* Ir [Fm-3m], free-standing 1.16 nm thick (100) film, 6 atomic layers, with 6.7 N atoms/nm² adsorbed in an ordered layer on the top face, 300 K, current along [001]: DFT-r2SCAN (remark: not checked against measurements; the adsorbed layer is unstable against desorbing as molecules) ballistic conductance per width (Fermi level shifted by -0.2 eV) 19.3 G₀/nm, ballistic conductance per width (Fermi level shifted by -0.1 eV) 18.4 G₀/nm, ballistic conductance per width (Fermi level shifted by +0.1 eV) 20.8 G₀/nm, ballistic conductance per width (Fermi level shifted by +0.2 eV) 20.8 G₀/nm
* Al3Sc [Pm-3m], free-standing 0.72 nm thick (110) film, 5 atomic layers, both faces Al-terminated, with 4.2 F atoms/nm² adsorbed in an ordered layer on the top face, 300 K, current along [1-10]: DFT-r2SCAN (remark: not checked against measurements) ballistic conductance per width 4.98 G₀/nm, ballistic conductance per cross-sectional area 0.535 ×10¹⁵ S/m², ratio to the bulk's ballistic conductance per area 0.936, ratio to the bulk's conductivity (at the same constant relaxation time) 0.598, ratio to the clean film's ballistic conductance (along the same crystal direction) 0.819
* Cu [Fm-3m], free-standing 0.51 nm thick (110) film, 4 atomic layers, 300 K, current along [001]: PBEsol on rescaled r²SCAN geometries (remark: not checked against measurements) ballistic conductance per width (Fermi level shifted by -0.2 eV) 7.02 G₀/nm, ballistic conductance per width (Fermi level shifted by -0.1 eV) 7.30 G₀/nm, ballistic conductance per width (Fermi level shifted by +0.1 eV) 7.75 G₀/nm, ballistic conductance per width (Fermi level shifted by +0.2 eV) 7.91 G₀/nm
* Rh [Fm-3m, No. 225], freestanding (110) thin film (t = 1.75 nm), 13 atomic layers, 300 K, current along [1-10]: PBEsol on rescaled r²SCAN geometries (remark: not checked against measurements; functionals differ widely on its moments) ballistic conductance per width 37.6 G₀/nm, ballistic conductance per cross-sectional area 1.68 ×10¹⁵ S/m², ratio to the bulk's ballistic conductance per area 0.721, ratio to the bulk's conductivity (at the same constant relaxation time) 0.564
* Al [Fm-3m, No. 225], freestanding (100) thin film (t = 0.8 nm), 4 atomic layers, 300 K, current along [001]: RPBE on rescaled r²SCAN geometries (remark: not checked against measurements) ballistic conductance per width 16.3 G₀/nm, ballistic conductance per cross-sectional area 1.55 ×10¹⁵ S/m², ratio to the bulk's ballistic conductance per area 1.02, ratio to the bulk's conductivity (at the same constant relaxation time) 0.952
* W [Im-3m, No. 229], freestanding (100) thin film (t = 1.11 nm), 7 atomic layers, 300 K, current along [001]: DFT-r2SCAN (remark: not checked against measurements; the relaxation wasn't fully converged; magnetic here, unlike the bulk, perhaps spuriously; functionals differ widely on its moments) ballistic conductance per width 13.1 G₀/nm, ballistic conductance per cross-sectional area 0.911 ×10¹⁵ S/m², ratio to the bulk's ballistic conductance per area 1.04, ratio to the bulk's conductivity (at the same constant relaxation time) 0.595, share of the ballistic conductance in the majority spin channel 55 %
* Mo [Im-3m, No. 229], freestanding (111) thin film (t = 1.82 nm), 20 atomic layers, 300 K, current along [1-21]: DFT-r2SCAN (remark: not checked against measurements) ballistic conductance per width (Fermi level shifted by -0.2 eV) 12.1 G₀/nm, ballistic conductance per width (Fermi level shifted by -0.1 eV) 8.49 G₀/nm, ballistic conductance per width (Fermi level shifted by +0.1 eV) 10.4 G₀/nm, ballistic conductance per width (Fermi level shifted by +0.2 eV) 10.8 G₀/nm
* NiAl [Pm-3m], free-standing 0.72 nm thick (100) film, 5 atomic layers, both faces Al-terminated, 300 K, current along [011]: RPBE on rescaled r²SCAN geometries (remark: not checked against measurements; a slightly lower magnetic state may exist) ballistic conductance per width (Fermi level shifted by -0.2 eV) 9.21 G₀/nm, ballistic conductance per width (Fermi level shifted by -0.1 eV) 10.7 G₀/nm, ballistic conductance per width (Fermi level shifted by +0.1 eV) 12.6 G₀/nm, ballistic conductance per width (Fermi level shifted by +0.2 eV) 12.8 G₀/nm